RhSn3PO4 (R3) by r2SCAN+rVV10, calibrated -> δIS(¹¹⁹Sn) 2.67 mm/s
NaAgO (I4/mmm, tetragonal) by r2SCAN+rVV10 -> total magnetic moment per atom 0.00 μB per atom
rock-salt scandium monoselenide by GGA-PBEsol -> phonon-limited resistivity along the most conductive direction at 300 K 42.89 μΩ-cm, maximum-to-minimum directional resistivity ratio 1.00, ρph(77 K) from Ziman's resistivity formula 8.44 μΩ-cm, phonon-limited TCR at 300 K 0.35 % per K, τ_Drude(300 K) 3.1 fs, Drude plasma frequency ωp from PBEsol 6.11 eV
Pb5Bi2S8 (P-3m1, trigonal) by r2SCAN+rVV10 (remark: or more) -> heaviest principal electron mass 50 m₀